Computed values

Ge (Fd-3m) with B on 1.56% of the Ge sites (6.8×10²⁰ cm⁻³) (periodic array of neutral dopants, at the undoped r2SCAN lattice, no spin-orbit coupling, conduction band edge taken at L) was studied in r²SCAN (remark: the same calculation in HSE06 missed its lab check), where its rise of the absorption edge (undoped host with as many holes in jellium) equals 0.644 eV, its optical effective mass (undoped host with as many holes in jellium) equals 0.288 m_e and its unscreened plasma energy (undoped host with as many holes in jellium) equals 1.81 eV.

one Mo atom on free-standing monolayer 1H-WSe2 with two Se vacancies, one in each face and as close as they can be was studied in r2SCAN+rVV10 (remark: not checked against measurements; assumes that the spin changes freely; leaving the opening costs more), where its barrier to pass through the sheet from where it lands equals 1.86 eV.

Within rev-vdW-DF2, gaseous Sm(C2H12B2N)3 (C2H12B2N has SMILES [BH3-][N+]([BH3-])(C)C) (from the crystal with space group P21/c, 4 formula units per primitive cell) is found to have a dipole moment of 0.03 D.

Within GGA-PBEsol, Pd5AgP in P4/mmm, no. 123 (remark: not checked against measurements) is found to have a Fermi surface area summed over both spins of 25.5 Å⁻², a mean Fermi velocity of 6.17 ×10⁵ m/s and a density of states at the Fermi level of 0.432 states/(eV atom).

The reaction Si-O + H2O → Si-OH + H-O of one molecule with one Si-O bond in fluorine-doped silicate glass (SiOF) with 7 at% F (Si36F8O68 supercell) (at one 1.63 Å bond picked for a low transition state and for a low product, with the attacked Si bonded to 4 O, and the leaving O to 2 Si at an angle of 123° to the bond) was studied in r2SCAN on r2SCAN+rVV10 geometries (remark: barely checked against measurements; the glass is a bond-switching model; probably about 0.2 eV too low, to judge by coupled cluster on molecules), where its transition-state energy (relative to the free gas and the empty glass) equals 0.65 eV and its activation barrier (from the molecule's lowest state beside the bond) equals 0.87 eV.

The [1-12]-oriented step edge on the (110) face of Cu in Fm-3m, no. 225 (unreconstructed, one layer high, from the vicinal (13 11 -1) surface with terraces 12.4 Å wide, for the Cu atom with 10 neighbours within 3.03 Å) was studied in GGA-PBEsol, where its outward displacement from the bulk site (normal to the vicinal surface) equals 0.02 Å, its mean change in its bond lengths from the bulk equals -0.6 % and its centre of its occupied d states (relative to the Fermi level) equals -2.71 eV.

Within CCSD(T)//PBE0-D3(BJ), the gas-phase reaction BMe2(NEt2) → BMe(NEt2) + Me (remark: not checked against measurements) is found to have a bond dissociation enthalpy at 298 K of 424.6 kJ/mol.

Within ωB97M-V//ωB97X-D3(BJ), the gas-phase dissociation BCl(OiPr)⁻ (in loosely held pieces) → BCl + OiPr⁻ (remark: not checked against measurements) is found to have a dissociation energy at 0 K of 3.69 eV.